{"formula": "hexagonal Zr5GaSb3", "sg": "P6_3/mcm", "xc": "r²SCAN", "mass density [g/cm^3]": 7.78, "energy relative to the most stable decomposition products [meV per atom]": -58, "energy of cohesion [eV atom⁻¹]": 5.20, "total density of states (TDOS) at EF [per eV per atom]": 0.38}
{"formula": "orthorhombic LaRhS3", "sg": "Pnma", "case": "element: Rh", "xc": "r2SCAN+rVV10, harmonic", "r2SCAN rms vibrational amplitude of Rh per Cartesian direction at 298 K [Å]": 0.065}